Calculated properties

| compound | symmetry | case | method | remark | result |
|---|---|---|---|---|---|
| underdense amorphous InGaZnO4 of density 5.53 g/cm³ | - | Zn atom (bonded to 5 O; 3.64 Å from the defect) at interstitial H (charge -1; as a hydroxyl; nearest metals Ga at 2.4 Å, Zn at 2.5 Å, In at 3.1 Å, Ga at 3.4 Å and Zn at 3.6 Å) | LAK on r2SCAN geometries | such values missed their lab check; a learned potential made the glass; metals trap two of the electrons, and in HSE06 such forms are almost never as stable as charge +1; includes a lasting rearrangement of the glass | quadrupole coupling C_Q of ⁶⁷Zn 25.9 MHz |
| ZrSiO4 | I4_1/amd | vacant Si site, charge -1, spin 1/2, about C1 symmetry, nucleus: Zr with 8 O at 1.95 to 2.37 Å, 4.3 Å from the atom with the most spin | r2SCAN on HSE06 geometries | the state is in doubt; the isotropic part is numerically unsure by about 3 MHz; the isotropic part lacks core polarization; in a test radical the isotropic part was over 25% off the all-electron value | isotropic ⁹¹Zr hyperfine coupling a -4.16 MHz |
| clean copper (111) surface | - | reaction HfCp2Cl2 → Hf(C5H5)2Cl* + Cl* (HfCp2Cl2 = dichlorobis(cyclopentadienyl)hafnium) at a full inhibitor layer of acetylacetone (enol) (bound by Hacac → C5H7O2* + ½ H2; 2.7 per nm²), less one molecule per cell,, supercell area of 1.48 nm² | r2SCAN+rVV10 | the inhibitors move aside, over an unknown barrier | Bader charge of the reacting Cu atom at the transition state -0.01 e; Bader charge of the reacting Hf atom at the transition state 2.06 e; Bader charge of the reacting Cl atom at the transition state -0.64 e |
| chlorine-modified α-quartz SiO2(0001), obtained from the bare siloxane-terminated surface by replacing 0.7 O/nm² with 2 Cl apiece | - | reaction O(surface) + Cl2(g) → 2 Cl(surface) + 1/2 O2(g), cell area 1.44 nm² | rev-vdW-DF2//r2SCAN+rVV10 | not checked against measurements | mean reaction energy (from zero up to this coverage) 0.96 eV |
| H-terminated Si(111) (one H per top-layer Si atom) | - | O atom (in C5H3F6O2; bonded to H and C; donating an H bond to O) of reacted hexafluoroacetylacetone (enol) (turned into C5H3F6O2 (with H from the slab, on Si)), coverage 0.87 × 10¹⁴ cm⁻² | PBEsol ΔSCF on r2SCAN+rVV10 geometries | its lab check passed, but had no case like this; other products may be lower | core-level O 1s binding energy (from the vacuum level of the adsorbate-free surface, calibrated to one measured line) 538.15 eV |
| ferroelectric LiNbO3 | - | As interstitial | HSE06 | the guest may have taken a host atom's site | distance from the As atom to its nearest neighbour, O (charge +5) 1.82 Å; distance from the As atom to its nearest neighbour, O (charge +3) 1.85 Å |
| bcc Mo(110) / 4 atomic planes of W2N (fcc metal with ordered N in half of its octahedral holes)(001) / bcc Mo(110) junction | - | stack listed bottom to top, 8:3:8 surface unit cells, maximum strain 2.6%, twist between close-packed rows of successive crystals 8° then 8° | r2SCAN + Landauer transport | this method missed its lab check on sharp joins of pure metals; an idealized interface; a layer is distorted or partly rebuilt; a lower structure may exist | specific resistance 2.38 fΩ m²; mean electron reflection probability 73.3 %; Landauer conductance per area 0.3084 ×10¹⁵ S/m² |
| reaction MoCp(CO)2* → MoCp(CO)* + CO* on Mo(321) | - | - | harmonic transition-state theory on RPBE//rev-vdW-DF2 | the saddle has no imaginary mode on a rigid slab | log10 of the forward rate constant in s⁻¹ (200 °C) 10.6; log10 of the forward rate constant in s⁻¹ (300 °C) 11.0; log10 of the forward rate constant in s⁻¹ (400 °C) 11.2; log10 of the backward rate constant in s⁻¹ (300 °C, per site at unit coverages) 6.1 |
| alpha-Al2O3 | - | complex of a Mg dopant on an Al site and a H interstitial, charge 0, atom: O with 3 Al at 1.81 to 1.93 Å and 1 Mg at 1.87 Å, 1.9 Å from the defect | HSE06 ΔSCF on r2SCAN geometries | such values missed their lab check | core-level O 1s binding-energy shift (relative to the perfect crystal) -0.43 eV |
| the gas-phase ion-pair formation e⁻ + TiCl2Br → TiClBr⁺ + Cl⁻ + e⁻ | - | - | B2GP-PLYP-D3(BJ)//ωB97X-D3(BJ) | not checked against measurements | thermochemical threshold energy at 0 K 8.98 eV |
| monoclinic HfO2 | P21/c | Sc on Hf's site, charge 0, spin 1/2, about C1 symmetry, nucleus: O with 2 Hf at 2.02 to 2.03 Å and 1 Sc at 2.14 Å, 2.75 Å from the atom with the most spin | DD-PBE0 on HSE06 geometries | a lower, rearranged state exists | isotropic ¹⁷O hyperfine coupling a -3.54 MHz; axial ¹⁷O hyperfine coupling b (A∥ = a + 2b) -5.62 MHz; quadrupole coupling eQVzz/h of ¹⁷O 0.83 MHz; net spin on the atom (in its Voronoi cell) 0.031 electrons |
| amorphous ternary oxide containing indium and zinc in a mole ratio of 1 to 3 | - | O atom (bonded to 1 In and 3 Zn; 3.62 Å from the defect) at an O vacancy holding two H (charge +2; as one H on metal and a hydroxyl; the missing O was bonded to 1 In and 3 Zn; nearest metals Zn at 1.9 Å, Zn at 1.9 Å, In at 2.4 Å, Zn at 2.5 Å and Zn at 3.0 Å) | HSE06 on r2SCAN geometries | such values missed their lab check; a learned potential made the glass | quadrupole coupling C_Q of ¹⁷O -1.08 MHz |
| titanium silicide TiSi2 | Fddd | unsupported nanowire of diameter 0.75 nm with its axis along [100], made, bulk lattice parameters ordered a < b < c, periodic unit Ti5Si10 with 15 atoms, at 300 K, I ∥ wire axis | r²SCAN | not checked against measurements; partly reconstructed from the ideal cut | ballistic conductance 1.98 G₀; ballistic conductance per cross-sectional area 0.350 ×10¹⁵ S/m²; ratio to the bulk's ballistic conductance per area 0.523; ratio to the bulk's conductivity (at the same constant relaxation time) 0.260 |
| Mo on W's site beside O on Se's site in free-standing monolayer 2H-WSe2 | - | - | HSE06 | such sites, shapes and spins missed their lab check | distance from the Mo atom to its nearest neighbour, O (charge -1) 2.07 Å; Bader charge of the Mo atom (charge -1) 1.19 e; distance from the O atom to its nearest neighbour, W (charge -1) 2.03 Å; Bader charge of the O atom (charge -1) -1.14 e |
| orthorhombic (Pca2_1) Hf0.5Zr0.5O2(111) ferroelectric capacitor with Ru(0001) electrodes at zero bias | - | 6 cation planes thick, ordered alloy, hcp Ru strained to fit the film, abrupt single-domain model, polarization counted from cubic fluorite, with 1 O added for each outermost cation at its top interface, polarized away from the top interface | PBEsol with a finer k-mesh on r2SCAN+rVV10 geometries | the same calculation in HSE06 missed its lab check | electron barrier (interface that the polarization points away from) 2.25 eV; electron barrier (interface that the polarization points toward) 1.77 eV; hole barrier (interface that the polarization points away from) 1.71 eV; hole barrier (interface that the polarization points toward) 2.19 eV |
| Ru | P6_3/mmc | Va(Ru) migration, self-diffusion | r²SCAN | - | relaxation volume (in the lowest state) -4.2 Å³; relaxation volume (at the transition state) -1.4 Å³ |
| Cu substituting for Al at the Σ5 (310)[001] symmetric tilt grain boundary in L1_2-Al3Sc | - | substituted for Al where the boundary is most open, one solute atom per 1.06 nm² of grain boundary | r²SCAN | not checked against measurements | segregation energy from a substitutional site in bulk Al3Sc (negative if bound) -0.11 eV |
| freestanding (100)-oriented tetragonal ZrO2 (P42/nmc) thin film with a thickness of 8 cation layers | - | indices for (a, b, c) = (3.6, 3.6, 5.2) Å, 3 HF(ads) per 37 Å² on each side | r2SCAN+rVV10 | not checked against measurements; it may have no barrier to the lower form; only metastable | polar displacement of the cations relative to the anions in the film's middle (in-plane magnitude) 0.078 Å; polar displacement of the cations relative to the anions in the film's middle (out-of-plane magnitude) 0.021 Å |
| CH3OH* dissociation into CH3* and OH* on Rh(211) | - | - | optB88-vdW//rev-vdW-DF2 | the same calculation in rev-vdW-DF2 missed its lab check; a lower path, on which other bonds change too, may exist | activation barrier from the adsorbed reactant 1.34 eV; energy of the transition state relative to the gas-phase reactant 0.48 eV |
| Hf(OtBu)4 adsorbed on 4H-SiC(0001), with one OH on each top Si atom | - | molecular adsorbate, areal density 0.56 nm⁻² | r2SCAN+rVV10 | not checked against measurements; an idealized termination | adsorption energy (negative if bound) -0.88 eV |
| amorphous Si3N4 with 4.3×10¹⁴ cm⁻² NH2 and 4.3×10¹⁴ cm⁻² NH | - | bis(ethylbenzene)molybdenum adsorbed on a full inhibitor layer of acetylacetone (enol) (bound by Hacac + NH2* → C5H7O2* + NH3; 3.4 per nm²), less one molecule per cell,, supercell area of 1.16 nm² | optB88-vdW//r2SCAN+rVV10 | not checked against measurements; crowded by its periodic images; one patch of a glass that a learned potential made; the slab has a lower form | molecular adsorption energy (negative if bound) -1.28 eV |
| threefold-coordinated N with a dangling bond (bonded to three Ga) near Si3N4/GaN interfaces on polar GaN faces | - | 0.8 Å into the GaN from interface 2, the N face, (000-1), of GaN against Si3N4, total charge 0, reaction: N-H + H′2 → N-H′ + HH′ | r²SCAN | one path at one site in one model; an end point may not be fully relaxed; more than one step, with one saddle converged; not checked against measurements | reverse barrier 0.79 eV |
| isolated system of one neutral bromine atom and one neutral tin atom | - | CM-frame energies, classical scattering off the repulsive wall of the lowest electronic state found | scalar-relativistic CCSD(T) | not checked against measurements | momentum-transfer cross section (at 100 eV) 4.99 Å²; momentum-transfer cross section (at 300 eV) 3.13 Å²; momentum-transfer cross section (at 1000 eV) 1.76 Å²; momentum-transfer cross section (at 3000 eV) 0.914 Å² |
| a-TiO2 slab with 4.1 surface OH per nm² | - | reaction [C4H9S]* + Ru(tmm)(CO)3 → [C4H9S]Ru(tmm)(CO)2* + CO (Ru(tmm)(CO)3 = tricarbonyl(trimethylenemethane)ruthenium) at a full inhibitor layer of butanethiol (bound by BuSH + OH* → C4H9S* + H2O; 2.7 per nm²), less one molecule per cell,, supercell area of 1.46 nm² | r2SCAN+rVV10 | not checked against measurements; from a constrained structure, not a true saddle; one patch of a glass that a learned potential made | transition-state energy (relative to the separated reactants) 0.35 eV; activation barrier (from the adsorbed state) 0.97 eV |